Relaxed structures from a DFT study of these cases:
- Al on Si's site with added H near the interface of nitrided SiO2 on 4H-SiC(11-20)
- Al on Si's site near the interface of nitrided SiO2 on 4H-SiC(11-20)

They can include metastable forms and reference structures, such as a clean host or a free molecule. Learned potentials proposed many of the starting structures, and made any amorphous part.

A periodic cell (AlC68H5N12O60Si106, charge -2), relaxed in HSE06:
252
Lattice="10.6618 0 0 0 10.0772 0 0.2082 1.0451 27.3764" pbc="T T T"
Si 2.634 0.171 0.615
C 2.721 2.134 0.578
Si 8.012 0.41 0.739
Si 0.948 2.885 0.655
Si 9.954 5.39 0.69
Si 6.201 7.819 0.728
C 6.301 9.694 0.714
Si 6.258 2.857 0.801
Si 4.589 5.288 0.799
Si 0.942 7.845 0.785
N 7.842 2.157 0.925
N 0.876 4.646 0.867
N 6.208 4.607 0.912
N 4.63 7.038 0.922
N 10.017 7.139 0.91
N 1.007 9.607 0.864
C 0.035 2.13 2.14
C 8.932 4.672 2.127
C 3.618 9.661 2.136
Si 0.074 0.241 2.183
Si 5.374 0.266 2.213
Si 3.577 2.747 2.215
Si 8.905 2.781 2.189
C 3.579 4.644 2.231
Si 1.816 5.276 2.218
Si 7.162 5.287 2.211
C 1.878 7.156 2.228
C 7.208 7.174 2.16
Si 3.649 7.754 2.222
Si 8.983 7.801 2.191
C 8.961 9.704 2.161
C 5.34 2.148 2.255
Si 2.716 0.221 3.721
Si 8.066 0.252 3.742
C 2.686 2.12 3.73
Si 0.912 2.755 3.732
Si 9.819 5.287 3.734
Si 6.299 7.802 3.74
C 0.935 9.69 3.743
C 6.284 9.694 3.731
C 8.058 2.155 3.753
Si 6.266 2.77 3.773
C 0.93 4.648 3.752
C 6.282 4.664 3.762
Si 4.492 5.278 3.773
C 4.518 7.178 3.771
C 9.831 7.188 3.751
Si 0.957 7.797 3.762
Si 0.055 0.243 5.291
Si 5.389 0.243 5.28
C 0.042 2.136 5.273
C 5.374 2.138 5.285
Si 3.593 2.754 5.282
Si 8.932 2.765 5.297
C 3.599 4.644 5.29
C 8.935 4.655 5.271
Si 1.823 5.277 5.293
Si 7.16 5.288 5.298
C 1.84 7.174 5.285
C 7.175 7.181 5.269
Si 3.618 7.8 5.299
Si 8.948 7.803 5.291
C 3.61 9.689 5.263
C 8.941 9.693 5.275
C 2.708 2.136 6.813
C 8.04 2.141 6.821
Si 0.933 2.76 6.821
Si 6.262 2.765 6.827
C 0.936 4.649 6.818
C 6.269 4.654 6.82
Si 4.492 5.281 6.832
Si 9.825 5.285 6.822
C 4.502 7.177 6.822
C 9.835 7.178 6.812
Si 0.948 7.8 6.825
Si 6.277 7.803 6.812
C 0.942 9.689 6.821
C 6.272 9.692 6.806
Si 2.717 10.319 6.821
Si 8.048 10.323 6.824
C 5.371 2.139 8.34
C 10.703 2.136 8.345
C 8.931 4.652 8.347
C 1.841 7.176 8.338
C 7.165 7.182 8.321
C 3.606 9.691 8.349
C 8.938 9.691 8.348
Si 3.597 2.762 8.365
Si 8.927 2.763 8.371
C 3.6 4.651 8.351
Si 1.826 5.282 8.361
Si 7.157 5.292 8.364
Si 3.616 7.8 8.371
Si 8.94 7.8 8.355
Si 5.383 10.322 8.356
Si 10.713 10.32 8.373
C 2.701 2.136 9.893
C 8.033 2.139 9.895
Si 0.925 2.756 9.897
Si 6.256 2.772 9.883
C 0.93 4.644 9.88
C 6.266 4.654 9.881
Si 4.495 5.287 9.898
Si 9.817 5.283 9.899
C 4.507 7.181 9.894
C 9.845 7.176 9.863
Si 0.95 7.797 9.88
Si 6.292 7.797 9.891
C 0.942 9.688 9.906
C 6.272 9.692 9.87
Si 2.719 10.316 9.909
Si 8.046 10.32 9.902
C 7.212 7.16 11.337
C 10.693 2.128 11.415
C 5.367 2.166 11.39
Si 3.584 2.772 11.443
C 8.918 4.639 11.426
C 3.607 4.656 11.413
Si 1.827 5.274 11.419
Si 7.148 5.308 11.431
C 1.837 7.178 11.381
Si 8.946 7.794 11.409
C 3.607 9.699 11.437
C 8.933 9.694 11.427
Si 5.399 10.339 11.421
Si 8.912 2.752 11.456
Si 3.623 7.792 11.462
Si 10.706 10.307 11.469
C 0.918 4.625 12.95
Si 9.833 5.287 12.944
C 9.886 7.17 12.92
Si 0.98 7.784 12.945
C 6.282 9.794 12.942
C 2.65 2.146 13.004
C 8.02 2.146 13.021
Si 0.881 2.721 12.986
Si 6.238 2.793 12.959
C 6.26 4.679 13.003
Si 4.463 5.311 12.988
C 4.451 7.154 13.004
Al 6.302 7.804 13.004
Si 2.703 10.337 12.991
Si 8.049 10.309 13.007
C 0.945 9.677 13.051
N 5.186 2.19 14.209
N 1.951 7.111 14.222
N 10.571 1.995 14.289
N 3.461 4.628 14.279
N 7.397 7.088 14.316
N 9.011 9.569 14.323
Si 3.618 2.891 14.437
Si 1.868 5.382 14.389
Si 8.947 7.792 14.428
Si 5.338 10.503 14.352
Si 8.996 2.768 14.515
C 9.01 4.657 14.532
Si 7.25 5.386 14.48
Si 3.549 7.813 14.485
C 3.644 9.697 14.462
Si 10.588 10.322 14.541
H 3.135 10.058 15.363
O 6.329 10.309 15.589
O 0.927 5.11 15.709
O 9.731 7.107 15.716
H 8.425 2.261 15.778
O 6.462 4.917 15.811
Si 9.999 5.493 15.889
O 4.008 7.307 15.936
O 3.112 2.507 15.953
O 0.43 9.91 16.063
H 6.11 8.124 16.379
O 4.178 4.62 17.09
Si 6.337 9.954 17.145
Si 5.743 5.042 17.247
Si 4.901 7.742 17.277
Si 3.369 3.273 17.375
O 9.556 5.048 17.387
O 7.744 9.305 17.603
Si 0.548 9.934 17.695
O 6.543 1.366 17.801
O 4.971 9.362 17.778
O 5.844 6.49 17.876
O 0.445 1.401 18.141
O 1.949 3.533 18.087
O 6.425 3.954 18.231
O 1.945 9.356 18.231
O 4.262 2.422 18.434
O 3.646 7.39 18.41
O 10.067 9.149 18.551
Si 5.87 2.508 18.659
Si 0.981 2.632 19.001
Si 9.893 4.985 18.956
Si 8.516 9.283 18.993
Si 2.849 8.461 19.248
O 0.47 5.973 19.294
O 10.339 3.498 19.41
O 7.929 8.019 19.818
O 8.66 5.469 19.902
O 8.276 10.565 19.976
O 3.855 9.386 20.126
O 6.288 2.315 20.21
O 1.827 2.165 20.302
O 1.882 7.81 20.417
Si 0.729 6.746 20.689
Si 8.492 6.851 20.746
Si 7.193 1.202 20.941
O 9.971 7.367 21.197
Si 4.547 9.805 21.487
O 6.135 10.159 21.479
Si 2.368 1.842 21.763
O 3.761 1.067 21.933
O 1.066 5.69 21.894
O 7.541 6.618 22.037
O 8.042 1.973 22.109
O 1.184 0.99 22.494
O 2.645 3.184 22.642
O 4.314 8.608 22.56
O 9.688 4.12 22.657
Si 8.327 3.276 23.02
O 7.013 4.23 22.953
Si 0.194 5.162 23.146
Si 6.876 5.813 23.276
O 5.34 6.329 23.544
Si 4.955 7.898 23.84
O 10.201 6.373 23.973
O 6.406 8.54 24.084
Si 1.037 10.857 24.081
Si 2.315 3.405 24.201
O 1.196 4.548 24.254
O 1.915 9.599 24.545
O 10.153 10.729 24.468
O 8.584 2.781 24.554
O 7.711 5.996 24.668
O 1.66 2.07 24.836
O 7.577 10.52 25.038
O 3.593 3.764 25.109
Si 9.119 6.662 25.112
O 4.018 8.229 25.141
O 8.902 8.261 25.068
Si 8.902 1.343 25.198
Si 7.448 8.933 25.216
Si 2.861 9.176 25.779
Si 4.039 4 26.637
O 9.557 6.133 26.581
O 6.923 8.408 26.643
O 3.396 10.492 26.631
O 9.163 1.349 26.788
O 5.589 3.481 26.847
H 0.421 3.627 26.792
O 1.897 8.377 26.806
O 4.113 5.625 26.867
H 5.971 11.082 27.199
